DFT results

Sc2BrF5 (P4/mmm, #123) / DFT-r2SCAN / EST (hole) 1.20 eV / position of the hole polaron level relative to the valence band edge 2.79 eV / hole hopping activation energy Ea 0.20 eV